| Crystal | Symmetry | Case | measured | Functional | Remark | Result |
|---|---|---|---|---|---|---|
| Ge3Si3N8 | R3 | -3.6% biaxial strain in the (0001) plane | - | MACE-MPA-0+D3(BJ) (machine-learned potential) | - | volume per atom 10.0 A^3/atom |
| W2MoS6 | P3m1 | -1.5% biaxial strain in the (0001) plane | - | r²SCAN+D3(BJ) | - | elastic strain energy 7.897 meV per atom; average in-plane normal stress (+ tensile, − compressive) -4.809 GPa |
| α-NaFeO2-type sodium indate | - | in the CuInO2 lattice | unstrained NaInO2 (R-3m): band gap = 3.9 eV (powder) | GGA-PBE | - | theoretical minimum direct energy gap 1.284 eV |
| CdZnTe2 | P3m1 | under biaxial strain of +1% in the (0001) plane, other dimensions fixed | - | PET-MAD-S 1.6 (machine-learned potential) | - | lowest optical phonon frequency at Γ (imaginary shown as negative) 36.16 cm-1 |
| PbSrTi2O6 | Pmm2 | on the lattice of PbSrHf2O6 | - | GGA-PBE | doubtful | direction-averaged hole mass mh (harmonic mean) 1.293 m0 |
| VB (vanadium monoboride) | Cmcm | in the MoB lattice | - | GGA-PBE | - | D(E) averaged from about 0.2 eV below to about 0.2 eV above EF 0.383 states/eV per atom; Fermi velocity averaged over the Fermi surface 3.343 10⁵ m/s |
| Y2Ga2AlInN6 | P1 | -1.5% uniaxial strain along [001] | - | DFT-LDA | - | direction-averaged hole mass mh (harmonic mean) 1.520 m0; elastic strain energy 1.280 meV per atom; uniaxial stress σ (positive in tension) -1.962 GPa |
| TiBi | Fm-3m | - | - | MACE-MPA-0 (machine-learned potential) | without LO-TO splitting | maximum zone-center phonon frequency (no LO-TO splitting) 201 cm-1 |